We ran transition-state theory on r2SCAN+rVV10 on tetrakis(dimethylamido)hafnium adsorbed on a full inhibitor layer of butyl(dimethylamino)dimethylsilane (bound by SiMe2(nBu)(NMe2) + H* → SiC6H15* + C2H7N; 2.5 per nm²), less one molecule per cell, on amorphous HfO₂ with 6.7 OH/nm² (1.19 nm² supercell, gas pressure 10 Pa) (remark: not checked against measurements; one patch of a glass that a learned potential made; with estimated vibrations) and found that its log10 θeq of the intact molecule at 250 °C, neglecting reactions is -13.6.
We ran transition-state theory on rev-vdW-DF2//r2SCAN+rVV10 on MoF6 adsorbed on a full inhibitor layer of butanethiol (bound by BuSH → C4H9S* + ½ H2; 6.1 per nm²) on clean tungsten (110) surface (1.48 nm² supercell, gas pressure 10 Pa) (remark: not checked against measurements; each molecule is taken to wait as the bound ion; the adsorbed precursor is ionized, so this holds only at about one per cell; with estimated vibrations) and found that its log10 θeq of the intact molecule at 400 °C, neglecting reactions is -2.2.
We ran transition-state theory on optB88-vdW//r2SCAN+rVV10 on tricarbonyl(trimethylenemethane)ruthenium adsorbed on a full inhibitor layer of benzaldehyde (bound by benzaldehyde → benzaldehyde*; 2.2 per nm²), less one molecule per cell, on bare TiN(100) surface (1.78 nm² supercell, gas pressure 10 Pa) (remark: not checked against measurements; with estimated vibrations) and found that its log10 θeq of the intact molecule at 250 °C, neglecting reactions is -4.9.
When dicarbonyl(methylcyclopentadienyl)(nitrosyl)molybdenum adsorbed on a full inhibitor layer of (dimethylamino)trimethylsilane (bound by SiMe3(NMe2) + H* → SiC3H9* + C2H7N; 2.8 per nm²) on amorphous SiO₂ with 4.1 OH/nm² (1.45 nm² supercell, gas pressure 10 Pa) is calculated with transition-state theory on ωB97M-V//r2SCAN+rVV10 (remark: not checked against measurements; one patch of a glass that a learned potential made; the slab has a lower form; with estimated vibrations), the log10 θeq of the intact molecule at 250 °C, neglecting reactions is -8.4.